Simulation summary

Calculations on lithium replacing nickel (next to 2 Co, 2 Mn, 6 Ni and 2 Pd) in Ni3Pd3CoMn [P4mm] (1 in every 12 substituted) with MACE-MPA-0 (machine-learned potential) yield a substitution energy of -0.02 eV.

With optB88-vdW, we obtain for VCo [Pm-3m] a magnetic moment of 0.93 μ_B/atom.

Calculations on platinum replacing palladium (next to 2 Co, 5 Ni and 5 Pd) in Ni3Pd3Co2 [Cm] (1 in every 9 substituted) with DFT (r2SCAN) yield a unit-cell parameter a of 10.95 angstrom, a length of lattice vector b of 2.655 angstrom, a unit-cell parameter c of 8.716 angstrom, an average of the 12 shortest interatomic distances from the doping site of 2.660 angstrom and a lattice volume change on a per-atom basis of 0.313 %.

Calculations on MoW5 [P4/mmm] with DFT (r2SCAN) yield a density of states N(E) averaged over approximately EF ± 0.2 eV of 0.454 states/eV per atom.

With GAM, we obtain for bromine replacing selenium (site 3 of 3) in Cd3MgSe3Te [P3m1] (1 in every 12 substituted) a theoretical energy gap between occupied and unoccupied states of 0.000 eV.

Calculations on silicon replacing aluminum (8-fold site) in Al3Ni4Hf [R-3m] (1 in every 12 substituted) with hybrid DFT (HSE06) (remark: doubtful: it includes the strain energy of another functional's geometry) yield a substitution energy of 0.50 eV.

With DFT-PBEsol, we obtain for Tl2LaAcTe2Se2 [P2/m] a K0 of 33 GPa.

Calculations on the neutral zirconium vacancy (site 2 of 2) in Zr3MgN [Pmmm] (30-atom supercell, referenced to the pure elements) with DFT-PBEsol yield a defect formation enthalpy ΔHf of 2.88 eV.